{"formula": "H–Si₅Ge₁–CH3 at an electron doping level of 1.55×10¹³ cm⁻²", "xc": "Quantum ESPRESSO (PBE, charged gate)", "Stark shift of the gap [meV]": -221}
{"formula": "Cl|Si1Ge1|H at +2.5% strain with 8×10¹² holes per cm²", "xc": "VASP (PBE, rigid bands)", "Stark shift of the gap [meV]": -16}